DFT results

BEEF-vdW run on BiVCl6 (space group R-3), -1% uniaxial strain along [0001] finished: largest on-site spin moment = 1.857 Bohr magnetons, E_strained − E_unstrained = 0.365 meV/atom, tension-positive uniaxial stress = -0.383 GPa
DFT (r2SCAN) run on Mg2CrTaN4 (space group P2/m), -1.5% uniaxial strain along [100] finished: largest on-site spin moment = 2.707 Bohr magnetons, E_strained − E_unstrained = 3.210 meV/atom, tension-positive uniaxial stress = -6.666 GPa
DFT (PBEsol) run on CaV3O8 (space group P21/m) finished: largest on-site spin moment = 0.524 Bohr magnetons
hybrid DFT (HSE06) run on SrBiFeNbO6 (space group R3), -0.75% biaxial strain in the (0001) plane finished: largest on-site spin moment = 3.584 Bohr magnetons, E_strained − E_unstrained = 1.254 meV/atom, avg. in-plane stress (+ = tension) = -2.049 GPa
HISS run on C4H12Br4CuN2 (space group C2/c), at 3 GPa finished: largest on-site spin moment = 0.589 Bohr magnetons
optB86b-vdW+U run on Na2Mn3Cl8 (space group R-3m), spins up-up-down finished: largest on-site spin moment = 4.604 Bohr magnetons, energy relative to the ferromagnetically initialized state = -0.886 meV per Mn atom
PBEsol+SOC run on Ru2Ir9Co (space group P4/mmm), -2.4% biaxial strain in the (001) plane (remark: doubtful) finished: largest on-site spin moment = 0.414 Bohr magnetons
HSE06+D3(BJ) run on α-O (space group C2/m), -4.5% biaxial strain in the (100) plane, other dimensions held finished: largest on-site spin moment = 0.835 Bohr magnetons